First-principles data

| Crystal | Symmetry | System | Functional | Remark | Result |
|---|---|---|---|---|---|
| Mn3Fe4Co2Ni | Pmmm | (110) surface, 8.0 Å film | HSE | - | calculated electronic band gap 0.0 eV |
| trigonal Al2YbGe2 | P-3m1 | neutral aluminum self-interstitial, 30-atom supercell | r2SCAN+SOC | doubtful | electronic DOS in a window of about ±0.4 eV centered on the Fermi energy 1.746 states/eV per atom |
| AlYO3 | - | thin film exposing the (010) face, ca. 11 Å thick, in the ordered crystal's own setting, outermost O sites occupied by Se | HSE | - | IP 5.9 eV |
| rhombohedral ordered Sn0.1875Si0.3125Ge0.5 | R3m | - | r2SCAN+SOC | - | electronic DOS in a window of about ±0.4 eV centered on the Fermi energy 0.052 states/eV per atom |
| RuCoPbO6 | P312 | neutral He interstitial, 27-atom cell | PBEsol+DMFT | - | maximum dynamically screened moment of a d shell in the paramagnetic state 1.094 μ_B; maximum equal-time d-shell moment 1.944 μ_B |
| W3Nb4 | - | thin film exposing the (0001) face, slab thickness ca. 13 Å, Miller indices {111} in the underlying cubic lattice, Mo substitution at the outermost W positions | mBEEF | - | work function φ 4.1 eV |
| IrRhGe4 | I41/amd | (110) surface, 8.3 Å film | HSE | - | calculated electronic band gap 0.0 eV |
| monoclinic AgKCl3 | C2/c | - | SG4 | doubtful: it relaxed to a cell whose proportions differ from the given one's by over 8% | calculated largest energy gap near the Fermi level 2.684 eV; calculated electronic gap between occupied and empty levels 0.000 eV |
| rhombohedral SnNiCuAg | R-3m | neutral tin-site vacancy (next to 6 Cu and 2 Ni), 32-atom supercell | r²SCAN | - | electronic DOS in a window of about ±0.4 eV centered on the Fermi energy 0.400 states/eV per atom |
| orthorhombic Ru4Co2Ge2Si | Amm2 | - | HSE | doubtful: the cell isn't fully relaxed | calculated electronic band gap 0.0 eV |
| monoclinic IrTe5 | C2/m | (010) face, 4.1 Å slab | MS1 | - | work function φ 4.4 eV |
| monoclinic V3CaO8 | C2/m | (110) face, 9.3 Å slab | GGA-PBEsol | - | γ_surf 1.0 J/m2 |
| hexagonal Al2Pt3Sc | P63/mmc | - | HSE12s | - | calculated electronic band gap 0.0 eV |
| PrZnSbO | P4/nmm | (100) surface, 6.1 Å film | GGA-PBEsol | - | net magnetization 0.5 μB per atom |
| vacancy-ordered double perovskite Rb2SnBr6 | Fm-3m | - | GW (G0W0@PBEsol) | - | calculated electronic band gap 3.2 eV |
| orthorhombic W4TaTi3 | Cmm2 | (010) face, 9.0 Å slab | HISS | - | electronic DOS in a window of about ±0.2 eV centered on the Fermi energy 0.878 states/eV per atom |
| half-Heusler NiErSb | F-43m | silicon substituting for antimony, site fraction 1/8 | HISS | doubtful: the run may have ended in a false, metastable or unconverged electronic or spin state | electronic DOS in a window of about ±0.4 eV centered on the Fermi energy 0.258 states/eV per atom; spin polarization ratio near the Fermi energy -57.12 %; total spin moment m_s of the cell 24.28 μ_B |
| rhombohedral TaLi7O6 | R3 | - | HSE | - | calculated largest energy gap near the Fermi level 6.046 eV; calculated electronic gap between occupied and empty levels 6.046 eV |
| Cs2CeBr6 | P-3m1 | - | SOGGA | - | calculated electronic band gap 1.3 eV |
| orthorhombic Ga3InPdSr | Cmcm | - | PET-OMat-S (machine-learned potential) | doubtful: the cell and its end members may not have kept one structure | E_mix (ref. SrPdIn4 and SrPdGa4, both Cmcm) 9.399 meV/atom |
| orthorhombic HgCdOSe | Pca21 | (100) face, 16.7 Å slab | HSE | - | calculated electronic band gap 0.8 eV |
| TiMnPtAl | F-43m | - | r2SCAN+rVV10 | - | directionally averaged hole effective mass (harmonic mean) 0.468 m_0 |
| tetragonal FeMnCr6 | P4/mmm | platinum substituting for iron, site fraction 1/4 | GGA-PBEsol | doubtful | electronic DOS in a window of about ±0.4 eV centered on the Fermi energy 1.160 states/eV per atom; spin polarization ratio near the Fermi energy 23.32 %; total spin moment m_s of the cell 9.16 μ_B; highest spin moment of any atom 1.337 μ_B |
| tetragonal Zr5Te4 | I4/m | tantalum substituting for zirconium (12-fold site), with 10% tantalum | r²SCAN | - | electronic DOS in a window of about ±0.4 eV centered on the Fermi energy 0.533 states/eV per atom |
| Hf3Se4Te2 | P3m1 | neutral Te vacancy (site 2 of 2), 36-atom cell, from the pure elements | r2SCAN+D3(BJ) | - | formation energy E_f 3.4 eV |
| monoclinic In5S7 | C2/m | - | HSE | - | electronic DOS in a window of about ±0.4 eV centered on the Fermi energy 0.128 states/eV per atom |
| tetragonal ordered Mg0.5Zn0.5S | P-4m2 | antimony substituting for sulfur, site fraction 1/16 | r2SCANh | - | calculated electronic gap between occupied and empty levels 1.350 eV; total spin moment m_s of the cell 1 μ_B; highest spin moment of any atom 0.312 μ_B |
| Pd2Sc3Mg | - | thin film exposing the (110) face, thickness of about 12 Å, with substitution of the outermost Mg by Li | HSE | - | calculated electronic band gap 0.0 eV |
| NpRu2Si2 | I4/mmm | - | r²SCAN | - | net magnetization 0.7 μB per atom |
| rhombohedral Ni2CoRu | R-3m | (11-20) face, 7.6 Å slab | optB86b-vdW | - | work function φ 4.7 eV |
| tetragonal AgRuTi4 | P4/mmm | (110) face, 6.4 Å slab | HSEsol | - | electronic DOS in a window of about ±0.2 eV centered on the Fermi energy 0.671 states/eV per atom |
| monoclinic ordered PtSSe0.25Te0.75 | Cm | bromine substituting for sulfur (site 1 of 3), site fraction 1/12 | DFT-LDA | doubtful: it includes the strain energy of another functional's geometry | substitutional energy 0.5 eV |